Calculated properties

According to TASK, BaGa2B2O7 [Cmcm] (-3% biaxial strain in the (001) plane) has a theoretical E_gap of 6.20 eV.

At the r2SCAN+rVV10 level, Sn4H8N2S2 [C2/c] shows a mean atomic volume of 16.3 Å3/atom.

At the MACE-MPA-0 (machine-learned potential) level, SrPd3B [Imma] shows a formation energy from the elements of -0.47 eV/atom.

At the r2SCAN meta-GGA level, C6H11I3N2O [P21/c] (pressure: 2 GPa) (remark: without LO-TO splitting) shows a highest optical phonon frequency at Γ of 3640 cm-1.

At the MS0 level, Sr3Al2O6 [I4/mmm] ((100) in-plane biaxial strain of +2.4%, no out-of-plane cell relaxation) shows a directionally averaged hole effective mass (harmonic mean) of 1.121 mₑ.

At the HSE06 hybrid DFT level, Ba2UCuO6 [I4/m] shows a magnetic moment of 0.10 μB/atom.

According to DFT-LDA, VBr3 [C2/m] (FM) (remark: doubtful: it includes the strain energy of another functional's geometry) has a formation energy from the elements of -1.13 eV/atom. When VBr3 (R-3) is measured, the formation enthalpy is -433.5 kJ/mol (298 K).

At the HSE06 hybrid DFT level, PbCd2HgSe4 [C2] shows a mass per unit volume of 6.212 g/cm^3 and a ⟨dNN⟩ of 2.706 Å.

According to PET-OMat-S (machine-learned potential), BaBe2CdB2O6F2 [P-3] (remark: without LO-TO splitting) has a highest optical phonon frequency at Γ of 1214 cm-1.

According to DSH, SnMgSe2 [Pmmn] (remark: doubtful) has an optical absorption threshold at 10 per micron of 1.651 eV and a 589 nm extinction coefficient of 0.730.

At the WC level, monoclinic BaBiO3 [C2/m] (uniaxial strain ε = -1.5% along [001]) shows a density of electronic states g(E) within roughly 0.2 eV on either side of the Fermi level of 0.097 states/eV per atom, a strain energy of 1.853 meV/atom and a uniaxial stress (+ tensile, − compressive) of -2.224 GPa.

According to DFT (PBEsol), ZrV2C [Cmcm] has a density of electronic states g(E) within roughly 0.2 eV on either side of the Fermi level of 0.743 states/eV per atom.

At the HISS level, Ir2CoPdSi2 [P3m1] shows a theoretical E_gap of 0.00 eV.

At the vdW-DF level, delafossite LaCuO2 (+1.5% (11-20) biaxial strain) (remark: doubtful) shows a directionally averaged hole effective mass (harmonic mean) of 2.281 mₑ.

According to DFT (PBEsol), Ba4AsS3 [Pm-3m] has a density of electronic states g(E) within roughly 0.2 eV on either side of the Fermi level of 0.515 states/eV per atom.

At the r2SCAN meta-GGA level, KLaNbTiO6 [F-43m] shows a density of electronic states g(E) within roughly 0.2 eV on either side of the Fermi level of 0.222 states/eV per atom.

At the r2SCAN meta-GGA level, Ga6P2AsSb3 [P3m1] ((0001) in-plane biaxial strain of +2%, no out-of-plane cell relaxation) shows a ⟨dNN⟩ of 2.496 Å, a minimum first-shell coordination distance d_min of Ga of 2.364 Å and a longest Ga–neighbour distance in the first coordination sphere of 2.678 Å.

At the r2SCAN+D3(BJ) level, AgTe2O5 [C2/c] (+0.8% (001) biaxial strain) shows a unit cell dimension a of 12.65 Å, a unit-cell edge length b of 5.375 Å, a unit-cell parameter c of 7.767 Å, a mass per unit volume of 6.122 g/cm^3, a ⟨dNN⟩ of 1.920 Å and a minimum first-shell coordination distance d_min of O of 1.867 Å.

According to optB88-vdW, Ta4Au [Fmmm] (+0.8% (001) biaxial strain) has a density of electronic states g(E) within roughly 0.2 eV on either side of the Fermi level of 0.948 states/eV per atom.

According to HSE06 hybrid DFT, CsBaHgBi [F-43m] (with the lattice vectors of RbBaHgBi) has a conduction-band effective mass of 0.17 mₑ.

According to HSE06 hybrid DFT, CuAgNi2Al2 [Amm2] has a density of electronic states g(E) within roughly 0.2 eV on either side of the Fermi level of 0.336 states/eV per atom.

According to r2SCAN+rVV10, Mo3Se2S2Te2 [Cm] (pressure: 1.5 GPa) has a longest S–neighbour distance in the first coordination sphere of 2.423 Å and a relative volume variation of -3.366 %.

At the HSE06+D3 level, Sn2H6Cl5SeTa [Cmc21] shows a theoretical E_gap of 3.43 eV.

At the DFT-LDA level, GdHgAsO [P4/nmm] shows a max. atomic spin moment ms of 6.847 μ_B.